Task: estimate the r²SCAN+SOC result for a neutral Pt antisite on the Cu site (Pt$_{\mathrm{Cu}}$) (site 1 of 2) in PtCu$_6$Zn (P4/mmm) (32-atom cell, chemical potentials of the pure elements).
Answer: defect formation energy -0.3 eV

Task: estimate the DFT-LDA result for AgSn$_2$ (I4/mmm).
Answer: near-Fermi-level density of states (DOS, window half-width ≈ 0.4 eV) 0.393 states/eV per atom